First-principles data

crystal; space group; system; functional; remark; result; lab value
Sc₃SnO (scandium tin oxide); P4/mbm; -; r²SCAN+rVV10; -; mean atomic volume 17.5 Å^3/atom; -
CaSn₂Te₃ (calcium tin telluride); P3̄m1; -; PBEsol; -; elastic Debye temperature θ_D 222.7 K; -
Ge2Si5; Cm; neutral Ge vacancy (site 1 of 4), 42-atom cell; r²SCAN; -; calculated E_LUMO − E_HOMO 0.000 eV; -
Hg3Zn3S4Se2; Pmm2; Li substituting for Zn (site 3 of 3), 1 in 6; LDA; doubtful: it includes the strain energy of another functional's geometry; ΔE_sub -0.18 eV; -
SnGe11; C222; neutral Ge vacancy (site 5 of 5), 24-atom cell; GFN1-xTB (tight binding); -; electronic DOS in a window of about ±0.4 eV centered on the Fermi energy 0.341 states/eV per atom; -
Ba3SrNb2O9; P-3m1; Lu substituting for Ba (12-fold site), 1 in 9; PBEsol; doubtful: the moment doesn't fit the electron count, so bands are partly filled on this k-mesh; "total spin moment per cell 0.782 μB; largest on-site spin moment 0.059 μB"; -
Ba₂Pd₆CuP (barium palladium copper phosphide); R3̄m; -; PBEsol; -; lowest zone-center optical phonon frequency (negative if imaginary) 26.97 1/cm; -
ZrAg4; C2/m; -; r²SCAN; -; "electronic DOS in a window of about ±0.4 eV centered on the Fermi energy 0.424 states/eV per atom; Voigt–Reuss–Hill shear modulus 28.79 GPa; modulus of elasticity (Hill average) 79.31 GPa; polycrystalline Poisson's ratio ν (Hill average) 0.378; polycrystalline P-wave velocity 3.909 km/s; shear sound speed (polycrystalline) 1.734 km/s"; -
TiCr₆P₄ (titanium chromium phosphide); P6̄m2; -; HSE06; -; electronic DOS in a window of about ±0.4 eV centered on the Fermi energy 0.553 states/eV per atom; -
Cs₂CaClI₃; Immm; (010) face, 6.0 Å film; SG4; -; ionization potential 5.66 eV; -
CaLa2CSn; P4/mmm; neutral Sn vacancy, 30-atom cell, from the pure elements; r²SCAN+SOC; -; defect formation enthalpy ΔH_f 3.75 eV; -
GaAlSeS; P3̄m1; -; LDA; -; mean atomic volume 22.3 Å^3/atom; -
In₃Ga₃SeTe₅; Cm; -; PET-OMAD-S+D3(BJ) (machine-learned potential); -; ΔE_f -0.27 eV atom⁻¹; -
Sr₂NiGe₂ (strontium nickel germanide); C2/m; Vac_Sr (q = 0) defect (8-fold site), 30-atom cell, from the pure elements; PET-OMat-S (machine-learned potential); -; defect formation enthalpy ΔH_f 2.15 eV; -
HfZr₄NbN₆ (hafnium zirconium niobium nitride); P3m1; Vac_Zr (q = 0) defect (site 3 of 4), 36-atom cell, from the pure elements; HSE06; doubtful: it includes the strain energy of another functional's geometry; defect formation enthalpy ΔH_f 2.19 eV; -
Ga₅P₂Sb₃; Imm2; (100) face, 8.3 Å film; HSE06; -; ionization potential 5.25 eV; -
Sr₂Cu₄ZnSi₃ (strontium copper zinc silicide); P4̄m2; Srᵢ (q = 0) defect, 30-atom cell; r²SCAN; -; greatest distance moved by any host atom 1.155 Å; -
Hf₄SSe₆Te; P3m1; Vac_Hf (q = 0) defect (site 2 of 4), 36-atom cell; HSE06+D3(BJ); -; electronic DOS in a window of about ±0.4 eV centered on the Fermi energy 0.171 states/eV per atom; -
CuAu-ordered CuInS2; P-4m2; -; HISS; -; "calculated largest energy gap near the Fermi level 1.605 eV; calculated E_LUMO − E_HOMO 1.605 eV"; CuInS2 (tetragonal, I-42d): band gap = 1.5 eV (direct)
SrMg2H6; P-31m; (10-11) surface, 10.0 Å film; HSE06; doubtful: the run may have ended in a false, metastable or unconverged electronic or spin state; ionization potential 5.97 eV; -
HfTaCN; P3m1; (11-20) surface, 9.3 Å film; r²SCAN; -; surface energy per unit area 3.24 J m-2; -
ZnIn₃AsSe₄; P1; Vac_Se (q = 0) defect (site 4 of 4), 36-atom cell; HSE06; -; "calculated largest energy gap near the Fermi level 1.923 eV; calculated E_LUMO − E_HOMO 1.923 eV"; -
MgCd₅S₂Te₄; P3m1; -; DD-r²SCANH; -; "calculated largest energy gap near the Fermi level 1.462 eV; calculated E_LUMO − E_HOMO 1.462 eV"; -
Y5CN4; R-3m; -; HSE06; -; calculated energy gap 0.00 eV; -